Calculated properties

At the DFT (r2SCAN) level, KBiO2 in No. 15 (remark: no self-trapped carrier was found) shows an energy gain on self-trapping of an excess electron of 0.00 eV.
According to DFT (r2SCAN), M'-LuTaO4 has an energy gain on self-trapping of an excess electron of 0.54 eV, a depth of the electron polaron state below the conduction band minimum of 1.47 eV and a Ta-site electron polaron level below the conduction band edge of 1.47 eV.